Simulation summary

BaZnSbF [P4/nmm], (001) surface, ending in half a plane of Ba over 2 F and, on the other side, ending in half a plane of Ba over Sb
functional: r2SCAN meta-GGA
mean surface energy: 0.73 J/m²
mean tensile surface stress averaged over directions: -0.2 N/m

Ba₂NiF₆ [I4/mmm], (001) face, half a layer of Ba termination above 2 F and, on the other side, half a layer of Ba termination above F
functional: r2SCAN+U
mean surface energy: 0.88 J/m²
mean tensile surface stress averaged over directions: 0.2 N/m

CsOH·3H₂O [P2₁/c], (100) face, 2 H termination above 2 O and, on the other side, 2 H termination above OH
functional: r2SCAN+rVV10
mean surface energy: 0.33 J/m²
filled surface states above valence top: 0.22 eV
empty surface states below conduction bottom: 0.23 eV
mean tensile surface stress averaged over directions: 0.3 N/m

Pt2AuZn4 [Cmmm], (110) surface, ending in Zn over Zn and Pt and, on the other side, ending in Zn over Pt
functional: r2SCAN meta-GGA
mean surface energy: 1.27 J/m²
mean tensile surface stress averaged over directions: 1.8 N/m

LaMo₆Se₄S₄ [P1], (010) face, La termination above S and, on the other side, Se termination above Mo
functional: r2SCAN meta-GGA
mean surface energy: 0.72 J/m²
mean tensile surface stress averaged over directions: -2.3 N/m

TaRhSn [F-43m], (331) surface, ending in half a plane of Ta over Sn and, on the other side, ending in half a plane of Ta over Rh
functional: r2SCAN meta-GGA
mean surface energy: 2.32 J/m²
mean tensile surface stress averaged over directions: 0.7 N/m

K2Hg7 [P-3m1], (10-11) surface, ending in Hg over 2 Hg, Hg and 2 K and, on the other side, ending in 2 Hg over Hg and 2 K
functional: r2SCAN meta-GGA
mean surface energy: 0.29 J/m²
mean tensile surface stress averaged over directions: 0.2 N/m

Na₃(HSO₄)(SO₄) [P2₁/c], (010) face, half a layer of Na termination above O
functional: r2SCAN meta-GGA
mean surface energy: 0.47 J/m²
filled surface states above valence top: 0.33 eV
mean tensile surface stress averaged over directions: -0.2 N/m

PrNi₂In [Pmma], (101) face, Pr termination above Ni and, on the other side, Ni termination above In
functional: r2SCAN meta-GGA
mean surface energy: 1.25 J/m²
mean tensile surface stress averaged over directions: 1.4 N/m

Zr₄CuP [P4/mcc], (001) face, 4 Zr termination above CuP and, on the other side, CuP termination above 4 Zr
functional: r2SCAN meta-GGA
mean surface energy: 1.80 J/m²
mean tensile surface stress averaged over directions: 0.8 N/m

AgSiF5 [C2/c], (110) surface, ending in 2 F over Si and, on the other side, ending in Ag over F
functional: r2SCAN meta-GGA
mean surface energy: 0.28 J/m²
empty surface states below conduction bottom: 0.37 eV
mean tensile surface stress averaged over directions: 0.4 N/m

ditungsten carbide (W₂C) [P-31m], (10-10) face, W₂C termination above W₂C
functional: r2SCAN meta-GGA
mean surface energy: 3.33 J/m²
mean tensile surface stress averaged over directions: 1.6 N/m